Simulation summary

With RPBE on r2SCAN geometries, we obtain for Rh on Ta's site in amorphous Cu50Ta50 (mean over sites) (remark: not checked against measurements; a learned potential made the glass; only 2 sites gave a value; sites were chosen for an easy hop of the host's atom) a binding energy to a neighbouring Ta vacancy (positive if they attract) of -0.26 eV and a barrier to hop into a neighbouring Ta vacancy of 0.83 eV. With RPBE on r2SCAN geometries, we obtain for Sn on Ta's site in amorphous Ta50C25N25 (mean over sites) (remark: not checked against measurements; a learned potential made the glass; only 1 site gave a value; sites were chosen for an easy hop of the host's atom) a binding energy to a neighbouring Ta vacancy (positive if they attract) of 0.13 eV, a barrier to hop into a neighbouring Ta vacancy of 0.09 eV and an activation energy of the vacancy hop relative to Ta's own (barrier difference less binding) of -0.98 eV. With RPBE on r2SCAN geometries, we obtain for Mg on Ta's site in amorphous Ta50Si20N30 (mean over sites) (remark: not checked against measurements; a learned potential made the glass; sites were chosen for an easy hop of the host's atom) a binding energy to a neighbouring Ta vacancy (positive if they attract) of 0.40 eV, a barrier to hop into a neighbouring Ta vacancy of 0.36 eV and an activation energy of the vacancy hop relative to Ta's own (barrier difference less binding) of -1.59 eV. With DFT-r2SCAN, we obtain for Ir-for-Ta substitution in amorphous Ta₇₅Si₂₅ (unweighted average over sites) (remark: not checked against measurements; a learned potential made the glass; sites were chosen for an easy hop of the host's atom) a binding energy to a neighbouring Ta vacancy (positive if they attract) of 0.05 eV, a barrier to hop into a neighbouring Ta vacancy of 1.34 eV and an activation energy of the vacancy hop relative to Ta's own (barrier difference less binding) of 0.81 eV. Calculations on Cu-for-Ta substitution in amorphous Ta₂N (unweighted average over sites) with RPBE on r2SCAN geometries (remark: not checked against measurements; a learned potential made the glass; some hops differ from the host atom's; only 1 site gave a value; sites were chosen for an easy hop of the host's atom) yield a binding energy to a neighbouring Ta vacancy (positive if they attract) of -0.02 eV and an activation energy of the vacancy hop relative to Ta's own (barrier difference less binding) of -0.46 eV. Calculations on W-for-Ta substitution in amorphous Ni₅₀Ta₅₀ (unweighted average over sites) with RPBE on r2SCAN geometries (remark: not checked against measurements; a learned potential made the glass; only 2 sites gave a value; sites were chosen for an easy hop of the host's atom) yield a binding energy to a neighbouring Ta vacancy (positive if they attract) of -0.40 eV and a barrier to hop into a neighbouring Ta vacancy of 0.51 eV. Calculations on Rh-for-Ta substitution in amorphous Ta₄N (unweighted average over sites) with PBEsol on r2SCAN geometries (remark: not checked against measurements; a learned potential made the glass; sites were chosen for an easy hop of the host's atom) yield a binding energy to a neighbouring Ta vacancy (positive if they attract) of -0.05 eV, a barrier to hop into a neighbouring Ta vacancy of 1.38 eV and an activation energy of the vacancy hop relative to Ta's own (barrier difference less binding) of 0.57 eV. With DFT-r2SCAN, we obtain for Ir-for-Ta substitution in amorphous TaN (unweighted average over sites) (remark: not checked against measurements; a learned potential made the glass; some hops don't start from their lowest state; some hops differ from the host atom's; only 2 sites gave a value; sites were chosen for an easy hop of the host's atom) a binding energy to a neighbouring Ta vacancy (positive if they attract) of -0.52 eV and an activation energy of the vacancy hop relative to Ta's own (barrier difference less binding) of -0.42 eV. With DFT-r2SCAN, we obtain for Ir-for-Ta substitution in amorphous Ta₄N (unweighted average over sites) (remark: not checked against measurements; a learned potential made the glass; sites were chosen for an easy hop of the host's atom) a binding energy to a neighbouring Ta vacancy (positive if they attract) of -0.08 eV, a barrier to hop into a neighbouring Ta vacancy of 1.85 eV and an activation energy of the vacancy hop relative to Ta's own (barrier difference less binding) of 1.02 eV. With PBEsol on r2SCAN geometries, we obtain for Pd-for-Ta substitution in amorphous Ta₂N (unweighted average over sites) (remark: not checked against measurements; a learned potential made the glass; some hops differ from the host atom's; only 1 site gave a value; sites were chosen for an easy hop of the host's atom) a binding energy to a neighbouring Ta vacancy (positive if they attract) of 0.16 eV and an activation energy of the vacancy hop relative to Ta's own (barrier difference less binding) of -0.43 eV.